{"compound": "amorphous HfO₂ with 6.7 OH/nm²", "system": "reaction C5H10F3OSi* + H* → C5H11F3OSi at a full inhibitor layer of (dimethylamino)dimethyl(3,3,3-trifluoropropyl)silane (bound by SiMe2(C2H4CF3)(NMe2) + H* → SiC5H10F3* + C2H7N; 1.7 per nm²), 1.19 nm² of surface per supercell", "method": "optB88-vdW//r²SCAN+rVV10", "remark": "r2SCAN+rVV10 missed its lab check on layers' densities and losses; one patch of a glass that a learned potential made", "activation energy barrier [eV]": 0.76, "E_rxn, adsorbed final state [eV]": 0.70, "reaction energy with products at infinite separation [eV]": 2.42, "energy of desorption of the volatile product [eV]": 1.73}
{"compound": "bare TiN(100)", "system": "reaction Cu(dmap)2 → Cu(dmap)* + dmap* (Cu(dmap)2 = bis(1-dimethylamino-2-propoxo)copper), 1.78 nm² cell", "method": "RPBE//r²SCAN+rVV10", "remark": "r2SCAN+rVV10 missed its lab check on barriers; a higher saddle may lie on the way; a lower path may exist; a structure isn't fully relaxed; the adsorbed molecule has a nearly broken bond", "activation energy E_a referenced to the adsorbed state [eV]": 0.43}
{"compound": "amorphous SiO₂ with a methylated surface, used as a model of SiOCH, having 2.8 Si-CH₃ and 1.4 OH per square nanometer", "system": "reaction C2H3O2* + N2H4 → AcOH + NHNH2* at a full inhibitor layer of acetic acid (bound by AcOH + OH* → C2H3O2* + H2O; 0.7 per nm²), 1.45 nm² of surface per supercell", "method": "optB88-vdW//r²SCAN+rVV10", "remark": "r2SCAN+rVV10 missed its lab check on layers' densities and losses; a higher saddle may lie on the way; one patch of a glass that a learned potential made; the slab may have a lower form", "activation energy E_a referenced to the adsorbed state [eV]": 0.78, "E_TS relative to the separated reactants [eV]": 0.19}